Compound  Space group  Case  Theory  Remark  Result  measured
InPt4Eu  F-43m  Y_Eu, sublattice concentration 1/4  MACE-MPA-0 (machine-learned potential)  -  ΔE_sub -0.7 eV  -
Fr2Na3Br5  C2/m  (100) surface, 13.2 Å film  PBEsol  -  calculated energy gap 3.6 eV  -
BiCa2SbO6  R-3  -  MACE-MPA-0+D3(BJ) (machine-learned potential)  -  Hill shear modulus 57.50 GPa; Young's modulus (Voigt–Reuss–Hill average) 149.8 GPa; elastic constant C11 237.7 GPa; elastic constant C12 116.4 GPa; elastic constant C13 74.71 GPa; elastic constant C33 166.4 GPa  -
Ga2MnMg6  -  (10-10)-oriented film, ca. 14 Å thick, in the ordered crystal's own setting, outermost Ga sites occupied by Sn  BEEF-vdW  -  calculated energy gap 0.0 eV  -
Y3NiAl3  P-1  -  vdW-DF-C09  -  electronic density of states near the Fermi level (within about 0.4 eV) 0.912 states/eV per atom  -
Zn2MgN2  P-3m1  -  PBEsol  -  ΔE_f -0.3 eV atom⁻¹  -
AlPd5Sc2  Pbam  N_i[0], supercell of 32 atoms  OFR2  -  electronic density of states near the Fermi level (within about 0.4 eV) 0.400 states/eV per atom  -
HgCa2Br6  C2/m  two-dimensional (2D) nanosheet, 4-layer  HSE12s+SOC  -  calculated min. direct gap 3.165 eV  -
defect chalcopyrite CdAl2S4  I-4  Ge substituting for Al (site 2 of 2), 1 in 10  PBEsol  -  total spin moment per cell 0.979 μ_B; highest spin moment of any atom 0.181 μ_B  -
(110)-oriented Al5AgNi4 surface  P4/mmm  8.1 Å slab  LDA  doubtful: it includes the strain energy of another functional's geometry  E_surf 1.7 J m⁻²  -
CuAgSrGe2  I-4m2  Ag_i[0], 25 atoms per supercell, pure elements as reference  PBEsol  -  E_form 1.7 eV  -
MoCo2Pt  -  (100) film, about 7 Å thick  TM  doubtful  work function Φ 4.9 eV  -
AlIn5P6  C2  Va_In[0] (site 2 of 3), 36 atoms per supercell, pure elements as reference  LDA  doubtful: it includes the strain energy of another functional's geometry  E_form 4.6 eV  -
CaSi3  I4/mmm  Ti substituting for Ca (17-fold site), 1 in 16  r2SCAN  -  electronic density of states near the Fermi level (within about 0.4 eV) 0.336 states/eV per atom  -
(010)-oriented CuAl2 surface  P21/m  7.0 Å slab  r²SCAN+D4  -  work function Φ 4.2 eV  -
(110)-oriented AlFe2W surface  P4/mmm  12.1 Å slab  PBEsol  -  electronic density of states near the Fermi level (within about 0.2 eV) 1.018 states/eV per atom  -
CaRuCuSi2  I-4m2  -  PET-MAD-S 1.6 (machine-learned potential)  -  ΔE_f -0.6 eV atom⁻¹  -
Ba2Mg3In4Al  C222  Sn substituting for Mg (4-fold site), 1 in 9  r²SCAN+rVV10  doubtful  ΔE_sub -0.2 eV  -
ordered In0.5Al0.5Se  Cc  Bi_Se (site 2 of 2), sublattice concentration 1/16  HSE06  -  calculated largest gap near E_F 0.350 eV  -
Zn3CuPt  C2/c  -  HSE06  doubtful: it includes the strain energy of another functional's geometry  ΔE_f -0.4 eV atom⁻¹  -
VS2H  R3m  -  HSE12  -  optical transition energy (median) 4.760 eV  -
C15 Co2Ti  Fd-3m  Cu_Co, sublattice concentration 1/16  SOGGA  -  ΔE_sub 0.7 eV  -
MoCu7Au8  Fmmm  small pair separation  GAM  -  electronic density of states near the Fermi level (within about 0.4 eV) 0.380 states/eV per atom  -
(100)-oriented NiPtFe2 surface  I4/mmm  3.6 Å slab  PET-OMat-S (machine-learned potential)  -  E_surf 2.3 J m⁻²  -
GaAl3Si2O10  Cm  -  r2SCAN  -  mean clamped-ion dielectric constant 3.072; isotropically averaged refractive index n(λ → ∞) 1.753  -
Zn5Ni  Amm2  -  r2SCAN  -  volume per atom 13 Å^3/atom  -
(010)-oriented Cr2MnTeO8 surface  Cmmm  9.6 Å slab  r2SCAN  not the ground state  average nearest-neighbor distance 1.909 Å; film thickness (nucleus to nucleus) 8.925 Å; shortest interatomic distance d_min 1.883 Å  -
ZrS2  C2/m  Se substituting for S (site 2 of 3), 8.33% Se  SCAN0  -  calculated largest gap near E_F 2.575 eV; calculated occupied-unoccupied gap 2.575 eV  undoped ZrS2 (1T, P-3m1): band gap 1.68 eV
(100)-oriented Sn2ZnY surface  P4/nmm  4.3 Å slab  r2SCAN  -  calculated energy gap 0.0 eV  -
PdCaO3  Cmcm  -  r2SCAN  -  conduction-band effective mass 1.04 m0  -
CuZrF6  C2/m  (100) surface, 8.6 Å film  HSE06  -  highest spin moment of any atom 0.859 μ_B  -
(001)-oriented Au2Ni surface  C2/m  20.1 Å slab  HISS  -  calculated energy gap 0.0 eV  -